DFT results

The (101) surface of Ga2SiTe (I-42d) (ending in half a plane of Ga over Te) was studied in r2SCAN+rVV10, where its outer atoms move out from slab middle (Ga) equals -0.86 Å.
the (0 0 1) CrRh2Te4 surface (C2/m) (top layer Te, then Rh) was studied in r2SCAN, where its outer atoms move out from slab middle (Te) equals -0.18 Å.
Within r2SCAN, the (0 0 1) LaGe5 surface (Immm) (top layer half a layer of LaGe, then 2 Ge) is found to have an outer atoms move out from slab middle (La) of -0.41 Å and an outer atoms move out from slab middle (Ge) of -0.21 Å.
the (1 0 1) ZrTi2Ga4 surface (I4/mmm) (top layer 2 Ga, then Ti) was studied in r2SCAN, where its outer atoms move out from slab middle (Ga) equals -0.09 Å.
the (1 1 1) Au2PdIn surface (P4/mmm) (top layer Au2PdIn, then Au2PdIn) was studied in r2SCAN, where its outer atoms move out from slab middle (Pd) equals -0.16 Å, its outer atoms move out from slab middle (Au) equals 0.04 Å and its outer atoms move out from slab middle (In) equals 0.22 Å.
the (1 1 0) Cs2KCoF6 surface (Immm) (top layer half a layer of Cs, then F) was studied in r2SCAN+U, where its outer atoms move out from slab middle (Cs) equals -0.32 Å.
Within r2SCAN+rVV10, the (1 1 2) Ba4P2O surface (I4/mmm) (top layer half a layer of O, then P) is found to have an outer atoms move out from slab middle (O) of -0.47 Å.
the (1 1 2) Sr2Pt4Al3Sn surface (P-4m2) (top layer Al, then Pt) was studied in r2SCAN, where its outer atoms move out from slab middle (Al) equals -0.36 Å.
the (1 0 1) V4SiSb2 surface (I4/mcm) (top layer V, then Sb) was studied in r2SCAN, where its outer atoms move out from slab middle (V) equals -0.32 Å.
Within r2SCAN, the (0 0 1) Pt3Ge2 surface (Pnma) (top layer 2 Ge (out of Pt4Ge4), then Pt, Pt4Ge2 (out of Pt4Ge4) and Pt) is found to have an outer atoms move out from slab middle (Ge) of -0.07 Å.
Within r2SCAN, the (001) surface of Li6Nb2O7 (P-1) (ending in Li over O) (remark: The ionisation energy lies outside the usual range, so it may be wrong) is found to have an outer atoms move out from slab middle (Li) of -0.21 Å.
the (2 0 1) V2MoO8 surface (C2/m) (top layer half a layer of MoO, then O) was studied in r2SCAN, where its outer atoms move out from slab middle (Mo) equals 0.13 Å and its outer atoms move out from slab middle (O) equals 0.71 Å.
Within r2SCAN, the (1 1 0) Mg8Ga surface (I4/mmm) (top layer 3 Mg, then Mg2Ga) is found to have an outer atoms move out from slab middle (Mg) of -0.04 Å.
Within r2SCAN+rVV10, the (1 0 0) HgGeSe surface (C2/m) (top layer Hg, then Ge) is found to have an outer atoms move out from slab middle (Hg) of 0.23 Å.
the (1 2 1) SrAu3In3 surface (Pmmn) (top layer In, then 2 Au) was studied in r2SCAN, where its outer atoms move out from slab middle (In) equals 0.14 Å.
the (01-12) Fe2(SO4)3 surface (R-3) (top layer half a layer of O, then O) was studied in r2SCAN+U, where its outer atoms move out from slab middle (O) equals 0.10 Å.
Within r2SCAN, the (1 1 0) In2Nb3F9 surface (C2/m) (top layer InF, then F) is found to have an outer atoms move out from slab middle (F) of 0.06 Å and an outer atoms move out from slab middle (In) of -0.37 Å.
Within r2SCAN, the (10-10) BiRhGeO6 surface (P-31c) (top layer Ge (out of RhGe), then half a layer of O, half a layer of O, Rh (out of RhGe) and Bi2O4) is found to have an outer atoms move out from slab middle (Ge) of -0.40 Å.
the (10-11) Ni2AuSn4 surface (R-3m) (top layer Sn, then Sn and Ni) was studied in r2SCAN, where its outer atoms move out from slab middle (Sn) equals -0.22 Å.
Within r2SCAN, the (1 0 0) FeSb2O6 surface (P42/mnm) (top layer 3 O, then FeSb2) is found to have an outer atoms move out from slab middle (O) of 0.03 Å.
Within r2SCAN, the (1 0 0) Nb6SbTe surface (Pm-3) (top layer half a layer of Nb2Te, then Nb) is found to have an outer atoms move out from slab middle (Nb) of -0.29 Å and an outer atoms move out from slab middle (Te) of 0.00 Å.
the (0 0 1) alpha-TiPd surface (top layer Pd, then Ti) was studied in r2SCAN, where its outer atoms move out from slab middle (Pd) equals -0.10 Å.
the (0 0 1) YAsS surface (Pnma) (top layer YAsS, then YAsS) was studied in r2SCAN, where its outer atoms move out from slab middle (S) equals 0.10 Å, its outer atoms move out from slab middle (Y) equals -0.41 Å and its outer atoms move out from slab middle (As) equals -0.06 Å.
Within r2SCAN, the (110) surface of Ba9Ge4O (I4/m) (ending in Ba over Ge) is found to have an outer atoms move out from slab middle (Ba) of -0.34 Å.
the (1 0 0) YSc2Te4 surface (C2/m) (top layer half a layer of Y, then Te) was studied in r2SCAN+rVV10, where its outer atoms move out from slab middle (Y) equals -0.41 Å.
the (0 0 1) Ag3Sb surface (Pmmn) (top layer AgSb, then 2 Ag) was studied in r2SCAN, where its outer atoms move out from slab middle (Ag) equals -0.17 Å and its outer atoms move out from slab middle (Sb) equals 0.07 Å.
the (0 1 0) CuIrF6 surface (P-1) (top layer F, then 2 F) was studied in r2SCAN, where its outer atoms move out from slab middle (F) equals 0.01 Å.
The (010) surface of Fe2O3 (Pna21) (ending in O over half a plane of O and Fe) was studied in r2SCAN+U, where its outer atoms move out from slab middle (O) equals -0.02 Å.
Within r2SCAN, the (1 1 0) D8m W5Si3 surface (top layer half a layer of Si, then 2 W) is found to have an outer atoms move out from slab middle (Si) of -0.01 Å.
Within r2SCAN, the (0 0 1) Li4NbO4 surface (I4/m) (top layer Li4NbO4, then Li4NbO4) is found to have an outer atoms move out from slab middle (Nb) of -0.04 Å, an outer atoms move out from slab middle (O) of 0.07 Å and an outer atoms move out from slab middle (Li) of 0.00 Å.
Within r2SCAN, the (10-12) surface of MgIrAsO6 (P-31c) (ending in 2 O over O) is found to have an outer atoms move out from slab middle (O) of -0.03 Å.
Within r2SCAN, the (100) surface of LaRuGe3 (I4mm) (ending in LaRuGe3 over LaRuGe3) is found to have an outer atoms move out from slab middle (La) of -0.21 Å and an outer atoms move out from slab middle (Ru) of -0.08 Å.